Computed values

With PBEsol+DMFT, we obtain for FeCuC5N6O in I4mm (+1.6% biaxial strain in the (110) plane, other dimensions held) a largest lasting moment of a d shell in the paramagnet of 0.769 μB and a largest instantaneous moment of a d shell of 1.522 μB. Calculations on W2Ir3Pt3 in P-6m2, hexagonal with SevenNet-l3i5 (machine-learned potential) yield a bulk modulus of 304 GPa. With HSE, we obtain for Ti6NbAl5 in Cmmm (+1.6% biaxial strain in the (010) plane) a volume of 16.5 Å³/atom. With r²SCAN, we obtain for In3N2Sb in P31m, trigonal a lattice constant a of 6.752 Å, a lattice constant c of 6.376 Å, a density of 6.521 g/cm³, a mean distance to the nearest neighbour of 2.286 Å, a shortest distance from N to its first shell of neighbours of 2.140 Å and a longest distance from N to its first shell of neighbours of 2.340 Å.